Calculated properties

PH3(ads) on CoSi2(111) with Si termination by rev-vdW-DF2 → d(P_ads–Co_surf), shortest 2.17 angstrom, adsorbate P–H bond length 1.43 angstrom